Crystal & Symmetry & System & Method & Remark & Result \\
\hline
amorphous SiOCN with 11% H (modelled as Si40O40N18C10H14) & - & reaction Si-O + NH3 → Si-NH2 + H-O of one molecule with one Si-O bond, at one 1.65 Å bond picked for a low transition state and for a low product, with the attacked Si bonded to 2 O and 2 N, and the leaving O to 2 Si at an angle of 134° to the bond & transition-state theory on r2SCAN+rVV10 & not checked against measurements; the glass is a bond-switching model; no tunnelling or back reaction & decadic logarithm of the kinetic prefactor in s⁻¹ with the zero-point vibrational term at 25 °C 10.4; log10 rate coefficient (s⁻¹, molecule already at the bond, 400 °C) 3.4; log10 of the rate in s⁻¹, normalized per bond, at the equilibrium gas loading for 1 bar and 400 °C 2.0; decadic logarithm of the kinetic prefactor in s⁻¹ with the zero-point vibrational term at 400 °C 10.2; log10 rate coefficient (s⁻¹, molecule already at the bond, 900 °C) 6.2; log10 of the rate in s⁻¹, normalized per bond, at the equilibrium gas loading for 1 bar and 900 °C 3.2 \\
gas-phase reaction SeH2 → Se + H2 & - & - & PBE0-D3(BJ) & not checked against measurements & enthalpy change of the reaction at 298 K 215.5 kJ/mol; ΔrS(298 K, 1 bar) 88 J/(mol K) \\
otherwise adsorbate-free Si(001)-(2×1) & - & reaction SiH2Cl* → SiHCl* + H* (decomposition of an adsorbed fragment; the group's H moves to a surface Si atom that is bonded to its site, and its Si atom bonds to a surface Si atom that is bonded to its site) at neighbouring atoms of two dimers in one row (Si-SiH2Cl and Si-Cl), surface supercell of 2.36 nm² & r2SCAN+rVV10 & not checked against measurements; a bare dimer is flat rather than buckled in some state & energy of reaction -0.16 eV \\
corundum (Al$_2$O$_3$) & - & C–H complex (C$_\text{O}$–H$_\text{i}$), charge 0, spin 1/2, about C1 symmetry, nucleus: O with 4 Al at 1.84 to 2.04 Å, 2.59 Å from the atom with the most spin & HSE06 & - & isotropic part of the ¹⁷O hyperfine tensor -24.1 MHz; anisotropic part b of the ¹⁷O hyperfine interaction (A∥ = a$_{iso}$ + 2b) -6.97 MHz; ¹⁷O nuclear quadrupole coupling e²Qq/h 2.15 MHz; asymmetry parameter η 0.46; Voronoi atomic spin population ρ 0.041 electrons; s-projected spin magnetization within the atom's PAW sphere 0.003 electrons \\
the gas-phase ion-pair formation e⁻ + MoH2F → MoHF⁺ + H⁻ + e⁻ & - & - & CCSD(T)//ωB97X-D3(BJ) & not checked against measurements & reaction threshold energy from thermochemistry at 0 K 10.43 eV \\
dissociation of adsorbed MoCl$_4$ into adsorbed MoCl$_3$ and Cl on Cl-precovered Mo(110) (5.3 Cl atoms per nm²) & - & A = 1.12 nm² & harmonic transition-state theory on RPBE//rev-vdW-DF2 & the layer rearranges into a higher form than its reference, and a lower one may exist; may be too fast, as any rise to the separated fragments isn't counted; further bonds break past the saddle & log10 of the reactive sticking probability at 300 °C, assuming no blocking by the layer 0.0 \\
am-Ga$_2$O$_3$ & - & O atom (neighbours Ga at 1.81 Å (which has 4 O), Ga at 1.81 Å (4 O); 2.89 Å from the defect) at an O vacancy (charge 0; the missing O was bonded to 3 Ga; nearest metals Ga at 1.4 Å, Ga at 1.5 Å, Ga at 2.3 Å, Ga at 3.2 Å and Ga at 3.6 Å), 1 eV smearing, energy calibration from the experimental ZnO peak position & LAK with a full core hole on r2SCAN geometries & not checked against measurements; a learned potential made the glass & maximum cross-section σ$_{max}$ of the 1st of 4 O K-edge absorption peaks 1.14 Mb; σ$_{peak}$ (O K-edge, 2nd of 4 peaks) 0.97 Mb; photoabsorption cross-section σ at the 3rd of 4 O K-edge peaks 0.35 Mb; O K-edge absorption cross section at the 4th of 4 peaks 0.44 Mb \\
W(110) (clean surface) & - & reaction HfCl4 → HfCl3* + Cl* at a full inhibitor layer of methanesulfonic acid (bound by MeSO3H → CH3SO3* + ½ H2; 6.1 per nm²), supercell area of 1.48 nm² & optB88-vdW//r2SCAN+rVV10 & not checked against measurements; an inhibitor lifts off the surface, over an unknown barrier; from a constrained structure, not a true saddle; includes a rearrangement of the surface; the inhibitors move aside, over an unknown barrier & TS energy relative to separated reactants -0.62 eV; E$_a$ from the adsorbed state 0.52 eV; TS energy on the inhibited surface relative to that on the uninhibited surface, each at its best site 1.83 eV \\
perovskite SrTiO3 & - & (110) film at -2% biaxial strain, space group Imm2 & r2SCAN+rVV10 & not checked against measurements & average distance from Sr to its bonded neighbors 2.702 Å; d$_{min}$ of Sr bonds 2.565 Å; CN_eff(Sr) 11.3; largest strontium shift from the ideal position 0.02 Å; average distance from Ti to its bonded neighbors 1.938 Å; d$_{min}$ of Ti bonds 1.920 Å \\
zinc blende AlAs & - & Sn incorporated on the Al sublattice (Sn$_\text{Al}$), defect charge of +1 & HSE06 & - & Sn self-force constant (same in all directions) 11.7 eV/Å² \\
N on O's site in amorphous In-Ga-Zn oxide (In:Ga:Zn = 4:1:1) & - & charge -1, as a nitride ion, with N bonded to Zn at 1.99 Å, In at 2.14 Å, In at 2.15 Å, In at 2.24 Å & r2SCAN & a learned potential made the glass & highest harmonic LVM wavenumber of the defect in a rigid host 609 cm-1; atoms-in-molecules (AIM) charge on that nitrogen atom -1.54 e \\
β-Si$_3$N$_4$(0001) termination carrying 6.0 NH$_2$ + 6.0 NH per nm² & - & Ta atom (in Cl3H2NTa; bonded to N and 3 Cl, and to N of the surface) of the adsorbed product of the step N-TaCl4* + NH3 → N-TaCl3(NH2)* + HCl (earlier: TaCl5 binds at N-H and loses Cl as HCl), surface coverage 0.67 nm⁻² & r2SCAN+rVV10 & the product may have lower forms & d_Ta-N 2.01 Å; shortest Ta-Cl bond distance 2.37 Å; longest Ta–Cl bond 2.38 Å; d(Ta–N_surf) 1.82 Å; height z (z = 0 at the top heavy atom of the adsorbate-free surface) 1.8 Å \\
B2 ScAg & Pm-3m & - & PBEsol & not checked against measurements & squared free-carrier (Drude) plasma energy 25.3 eV² \\
the reaction RuO(EtCp)* → Ru(EtCp)* + O* on Ru(10-15) & - & - & rev-vdW-DF2 & this method puts whole depositions too far uphill & ΔE$_{rxn}$ (species adsorbed separately) -0.81 eV \\
GaAs(110) surface carrying 5.9 adsorbed chlorine atoms per nm², with no adsorbates beforehand & - & reaction 1/2 Cl2(g) → Cl(surface), cell area 1.35 nm² & rev-vdW-DF2//r2SCAN+rVV10 & r2SCAN+rVV10 missed its lab check on metals; a rebuilt layer, which a real surface needn't reach & average ΔE of reaction over the coverage range from zero to the present coverage -1.84 eV; ΔE$_r$ averaged over the coverage interval starting at 4.4 nm⁻² and ending at this coverage -2.09 eV \\
hydrogen-passivated silicon (001) 2×1 surface with one buried Ge atom just under the reaction site & - & reaction GeH4(g) + H* → GeH3* + H2(g) (exchange with a surface group; the molecule's Ge atom gives one of its own H atoms to the leaving group, and takes the surface's) at a surface Si atom, surface supercell of 2.36 nm² & r2SCAN+rVV10 & - & bond distance of the new Ge-Si bond in the product state 2.37 Å; bond distance of the new Ge-H bond in the product state 1.53 Å \\